tetragonal GaBP2 (space group P-4m2, No. 115) was studied in G0W0@r2SCAN (with r2SCAN's spin-orbit coupling added), where its theoretical lowest direct energy gap at the G0W0 level including spin–orbit interaction equals 1.60 eV and its theoretical minimum direct gap minus fundamental gap from G0W0 with spin-orbit coupling equals 0.24 eV.